near-interface N_O in an a-HfO2/a-In3GaZn2O8 stack, d = 2.6 Å from interface 1 into a-In3GaZn2O8, first shell 3 In / 1 Zn by HSE06 (remark: one site in one model; the glass itself may hold the carrier; includes a wider rearrangement of the stack; not converged with the cell's size; its depth differs with its charge; this method missed its lab check) → thermodynamic transition level ε(+5/+4) relative to the valence band maximum of amorphous In3GaZn2O8 1.74 eV, E_CBM(a-In3GaZn2O8) − ε(+5/+4) 0.53 eV, thermodynamic transition level ε(+5/+4) relative to the valence band maximum of amorphous HfO2 2.05 eV, E_CBM(a-HfO2) − ε(+5/+4) 3.50 eV, thermodynamic transition level ε(+4/-1) relative to the valence band maximum of amorphous In3GaZn2O8 1.79 eV, E_CBM(a-In3GaZn2O8) − ε(+4/-1) 0.48 eV
gaseous cod, name: 1,5-cyclooctadiene by binary-encounter-Bethe (BEB) theory on G0W0 levels//ωB97X-D3(BJ) (remark: not checked against measurements) → electron energy E_max at peak ionization cross section 72 eV
monoclinic ZrO2 in P21/c, monoclinic, Cl–Sc complex (Cl_O–Sc_Zr), charge -1, spin 1/2, on the O site with 3 Zr at a mean 2.09 Å, about C1 symmetry, nucleus: Zr with 7 O at 2.05 to 2.30 Å, 3.29 Å from the atom with the most spin by PBEsol on HSE06 geometries → Voronoi spin population of the atom 0.034 electrons
first-order saddle point for N diffusion into the ferromagnetic Co(0001) surface, most weakly bound N adatom at a coverage of 4.2 atoms/nm² (2 per cell), the rest remaining adsorbed, between its most stable surface site and its most stable subsurface site within 2.15 Å of the surface by rev-vdW-DF2 → maximum host-atom displacement induced by all N atoms in the cell 0.31 Å, substrate deformation energy per supercell caused by all its N atoms 1.13 eV
4H-SiC in P63mc, hexagonal, Ga–vacancy complex (Ga_Si–V_C), ground-state structure at each charge state q by r2SCAN (remark: not checked against measurements) → defect relaxation volume in charge state -1 at EF = E_VBM 1.5 Å³, Ω_rel for q = -1 with EF at the conduction-band minimum 1.2 Å³, strain derivative of the defect formation energy, dE_f/dε, for biaxial tension in the (001) plane, q = -1, EF at the VBM 32 meV/%, minimum ∂E_form/∂ε over orientations, uniaxial tension along [100] with lateral relaxation, charge state -1, Fermi level at Ev -51 meV/%, max ∂E_form/∂ε for [100] uniaxial stress, tension positive, maximum taken over orientations, charge state q = -1, εF = VBM 77 meV/%
La in place of Hf at the 180° domain wall on (010) in polar orthorhombic (Pca21) HfO2, with the tetragonal pattern kept and the polar layers in register, at +1% biaxial strain across the polar axis, charge -1, defect at (0, 0, 0) of the non-polar parent's cell, one defect per 53 Å² of wall, wall moving with oxygen staying in its cation tetrahedron by r2SCAN+rVV10 (remark: not checked against measurements; uncorrected for its images' field, which can attract the wall) → barrier to the wall stepping through the defect in the more favorable direction 0.226 eV, energy barrier for the domain wall to step through the defect in the harder direction 0.452 eV, overall energy barrier for the domain wall to pass the defect, easier direction 0.561 eV, ΔE_barrier for the DW to pass the defect, overall, harder direction 0.585 eV
solid Ga2(C6H14NO)2(Me)4 (C6H14NO has SMILES CC(C)N([O-])C(C)C), P-1 molecular crystal, 1 f.u. per primitive unit cell, hypothetical packing using the Al analogue as template by rev-vdW-DF2 (remark: this method missed its lab check on differences between like compounds; melting and decomposition are ignored; this method overstates metal-organics' vapor pressures, on average over tenfold; this functional's sublimation energies depend on the pseudopotentials) → log₁₀[p_vap(25 °C)/Pa] -4.1, log₁₀[p_vap(100 °C)/Pa] 0.4, log₁₀[p_vap(150 °C)/Pa] 2.5, log₁₀[p_vap(200 °C)/Pa] 4.1, T_sub(P_vap = 1 Torr) 414 K
alpha-Al2O3, C dopant on an Al site, spin magnetic moments of 2 and 1 μB in charge states +3 and +2, respectively by HSE06 (remark: such values missed their lab check) → effective phonon energy at charge +3, +3/+2 configuration coordinate 55 meV, reorganization energy in charge state +2, from the optimized geometry of charge state +3 1.28 eV, HR factor, q = +2, starting at the q = +3 geometry 18, effective phonon energy at charge +2, +3/+2 configuration coordinate 61 meV, luminescence band width at 0 K for capture of an electron by the defect with charge +3 0.62 eV
Si-O bond cleavage of the SiH(CH3)2-OSiH3 cluster for a silylated oxide or low-k film, via acid hydrolysis by H3O⁺ in water, extra explicit waters: 3, etchant: 1 M, mechanism: associative by PBE0-D3(BJ)/SMD//B3LYP-D4 (remark: this method missed its lab check; the change with temperature is unreliable; probably too high, as the hydronium must stay beside the bond) → log₁₀(k_TST/s⁻¹) per bond (80 °C, [etchant] = 1 M) -1.5, log₁₀(k_TST/s⁻¹) per bond (160 °C, [etchant] = 1 M) -0.5
Si(OSiH3)(OH)2-OSiH3 cluster (model of SiO2) at the intermediate of Si-O bond scission by H3O⁺ acid hydrolysis in water, 2 further explicit waters, etchant at 1 mol/L, associative path; at this point: adduct by ωB97M-V/SMD//B3LYP-D4 → Wiberg bond order (WBO) of the silicon–oxygen bond to the leaving group 0.41, IAO atomic charge at the Si centre 1.90 e, charge of the departing O atom in the intrinsic atomic orbital basis -0.84 e
slab of Al0.25Ga0.75N with SiO2-covered polar faces, Al atom (bonded to 1 O at 1.80 Å and 3 N at 1.85 to 1.88 Å; bonded to the added O; 1.5 Å into the Al0.25Ga0.75N from the interface at the N face (000-1) of Al0.25Ga0.75N) at an N dangling bond (backed by two Ga and one Al) with O in place of the N (charge 0; 1.1 Å into the Al0.25Ga0.75N from the interface at the N face (000-1) of Al0.25Ga0.75N) in a stack by HSE06 (remark: one small model of the interface) → ground-state intrinsic atomic orbital charge q_IAO of Al 1.15 e
amorphous 1:4:1 indium-gallium-zinc oxide, O atom (neighbours Ga at 1.89 Å (which has 4 O), Ga at 1.90 Å (5 O), In at 2.18 Å (6 O)), defect-free, melt-quenched sample 1, broadened by 1 eV, energy scale aligned to the experimental peak of ZnO by r2SCAN with a full core hole (remark: not checked against measurements; a learned potential made the glass) → O K-edge XANES peak height (absolute cross section, peak 1 of 2) 1.35 Mb, O K-edge XANES peak height (absolute cross section, 2nd of 2 peaks) 0.86 Mb
amorphous 3:2:1 indium-gallium-zinc oxide, O atom (bonded to 2 In, 1 Ga and 1 Zn; 2.73 Å from the defect) at interstitial H (charge +1; as a hydroxyl; nearest metals In at 2.5 Å, Zn at 2.5 Å, Zn at 2.8 Å, In at 2.9 Å and In at 3.0 Å) by r2SCAN (remark: not checked against measurements; a learned potential made the glass; without the cell's charged background, about 0.2 eV higher per unit of positive charge; with the core hole its sign may differ) → initial-state O 1s binding energy relative to the average for oxygen in the defect-free film 0.09 eV, initial-state chemical shift of the O 1s XPS binding energy from the same atom's defect-free value 0.06 eV
amorphous Si40O40N18C10H14 cell representing SiOCN with 11 at.% H, reaction Si-N + HBr → Si-Br + H-N of one molecule with one Si-N bond, at one 1.78 Å bond picked as typical, with the attacked Si bonded to 1 O, 2 N and 1 C, and the leaving N to 3 Si at angles of 109° and 126° to the bond, with the molecule beside it, before it reacts by r2SCAN+rVV10 (remark: the glass is a bond-switching model) → Bader charge on Si at the site of attack 3.05 e, leaving N Bader charge -2.29 e, Bader charge on the Br atom of the molecule -0.39 e, Bader charge on the transferred H atom 0.30 e
bare rutile SnO2(110), ordered monolayer of the thiol C12H23F3S (R-SH → RS* + H*, R = 12,12,12-trifluorododecyl, H* on a surface anion), 2.33 molecules per nm², 1 per cell by optB88-vdW on rev-vdW-DF2 geometries (remark: not checked against measurements; sensitive to the slab's thickness) → reaction energy per molecule relative to the uncoated surface and gas-phase molecules (negative = favorable) -3.37 eV
Na at an Ru site in a-Ru50Ti50, arithmetic mean over sites by r2SCAN (remark: a learned potential made the glass) → electrons lost by Na according to Bader charge analysis 0.70 e, Bader atomic volume of Na 7.1 Å³, atomic magnetic moment of Na 0 μB, nearest-neighbor distance of Na 2.64 Å
BaF2 surface with (111) orientation, reaction Ba* + F* + C2H6(g) → Ba(C2H5)* + HF(g) at a top Ba atom (originally bonded to 7 F), in-plane supercell area: 1.48 nm2 by HSE06-D3(BJ)//r2SCAN+rVV10 (remark: not checked against measurements) → ΔE_rxn for the ligand-uptake step 3.10 eV
wurtzite AlN with Sr on 12.5% of the cation sites and Zr on 12.5% of the cation sites, stress-free, one quasi-random Al36Sr6Zr6N48 cell, lowest unconstrained path found for polarization reversal in 48 formula units by LDA (remark: not checked against measurements) → polarization switching barrier 47.1 meV per formula unit
the reaction MoHCp(CO)3* → MoCp(CO)3* + H* on Mo(110) precovered with 11.4 O per nm², 1.75 nm² cell by r2SCAN+rVV10//rev-vdW-DF2 (remark: the same calculation in rev-vdW-DF2 missed its lab check on clean surfaces' barriers; a bond is so stretched that an adsorbate may be little more than its pieces; it may split as it lands; the layer has a lower arrangement that the search missed) → ETS − EIS, with the adsorbed reactant as initial state 0.64 eV
hafnon (HfSiO4), B–N complex (B_Si–N_O), charge -1, spin 1/2, about Cs symmetry, nucleus: B with 3 O at 1.50 to 1.51 Å and 1 N at 1.55 Å, part of the defect, 1.55 Å from the atom with the most spin by HSE06 → ¹¹B quadrupolar coupling constant CQ -0.60 MHz, asymmetry of the EFG tensor 0.36, Voronoi spin population of the atom 0.000 electrons, s-projected spin magnetization within the atom's PAW sphere -0.005 electrons, l = 1 component of the spin population in the atom's PAW sphere -0.013 electrons
ZrO2 in the antipolar orthorhombic Pbca structure with a non-compensated O vacancy content of 1.56% (per O site), coherent with the polar phase's (111) plane at +2% biaxial strain, in its own energetically preferred orientation, Zr32O63 simulation cell by PBEsol (remark: not checked against measurements) → calculated energy band gap (counting any defect levels) 1.13 eV
an adatom of Mn on free-standing monolayer 2H-MoS2 by dielectric-dependent range-separated hybrid r2SCAN (remark: a charge is only barely stable; such values missed their lab check) → (+/2+) charge transition level above the VBM 0.04 eV, (+/2+) charge transition level below the CBM 2.72 eV, Fermi-level position of the +2/+1 charge-state transition, with the vacuum level as zero -6.62 eV
amorphous 1:1:2 indium-gallium-zinc oxide, Zn atom (neighbours O at 1.93, 1.94 and 2.18 Å; H at 1.61 Å; nearest metal Ga at 2.93 Å; 1.61 Å from the defect) at two interstitial H from a split H2 (charge 0; as one H on metal and a hydroxyl; the metals nearest to either H are Zn at 1.6 Å, Zn at 2.5 Å, In at 2.6 Å, In at 2.6 Å and In at 2.8 Å) by r2SCAN ΔSCF (remark: not checked against measurements; a learned potential made the glass) → Zn 2p chemical shift in binding energy, referenced to the average of all Zn sites in the defect-free film -0.19 eV
solid Mn2(C8H6)(CO)6 (C8H6 has SMILES C1=CC2=CC=CC2=C1), molecular crystal, sp. gr. P-1, Z(primitive) = 1 by r2SCAN+rVV10//rev-vdW-DF2 (remark: the same calculation in rev-vdW-DF2 missed its lab check on differences between like compounds; melting and decomposition are ignored) → log₁₀[p_vap(25 °C)/Pa] -5.1, log₁₀[p_vap(75 °C)/Pa] -1.8, log₁₀[p_vap(125 °C)/Pa] 0.6, log₁₀[p_vap(175 °C)/Pa] 2.5, T_sub(P_vap = 1 Torr) 437 K